First-principles data

Ag3 In1 in Fmmm by GGA-PBEsol => cell parameter a 5.810 Å, b-axis length 5.823 Å, cell parameter along the c axis 8.383 Å, calculated density 10.27 g/cm^3, ⟨dNN⟩ 2.905 Å, average distance from Ag to its 12 nearest neighbors 2.927 Å